DFT results

1. tetragonal ordered Cd₀.₂₅Hg₀.₅Zn₀.₂₅Te [P-42m], substitutional Sb on the Zn site, 1 in 4: DFT-LDA (remark: doubtful: it includes the strain energy of another functional's geometry) substitution energy 1.9 eV
2. cubic Fe₁₁Si₅ [Pm-3m], substitutional Pb on the Si site (site 3 of 3), 1 in 10: PET-OMat-S (machine-learned potential) substitution energy 4.4 eV
3. hexagonal Sc₆OsTe₂ [P-62m], substitutional I on the Te site, 1 in 6: SG4 (remark: doubtful: it includes the strain energy of another functional's geometry) substitution energy 1.2 eV
4. δ-AuSn [P6₃/mmc], substitutional Si on the Au site, 1 in 16: r2SCAN meta-GGA substitution energy 1.2 eV
5. tetragonal Mg₄AlSn [P4/mmm], substitutional Hg on the Al site, 1 in 4: DFT (PBEsol) substitution energy -1.0 eV
6. chalcopyrite copper aluminum selenide, substitutional In on the Cu site, 1 in 10: r²SCAN+D3(BJ)-ATM+SOC (remark: doubtful: it includes the strain energy of another functional's geometry) substitution energy 1.8 eV
7. tetragonal lead diselenide (PbSe₂) [I4/mcm], substitutional As on the Se site, 1 in 16: DFT-LDA (remark: doubtful) substitution energy 0.6 eV
8. orthorhombic Ta₂RuCo₅ [Cmmm], substitutional Nb on the Ta site, 1 in 8: MACE-MPA-0 (machine-learned potential) substitution energy 0.3 eV
9. monoclinic CsNaCuP [P2₁/m], substitutional Sn on the P site, 1 in 8: MACE-MPA-0 (machine-learned potential) substitution energy 1.5 eV
10. hexagonal pentatitanium trisilicide (Ti₅Si₃) [P6₃/mcm], substitutional Nb on the Ti site (8-fold site), 1 in 30: r2SCAN meta-GGA substitution energy 0.2 eV
11. CoGa5 [I4/mcm], Al substituting for Ga (2-fold site), 1 in 20: r²SCAN+rVV10+SOC (remark: doubtful: it includes the strain energy of another functional's geometry) substitution energy -0.2 eV
12. La3AgO6 [P2/m], Lu substituting for La (6-fold site), 1 in 12: PET-OMat-S (machine-learned potential) substitution energy -0.1 eV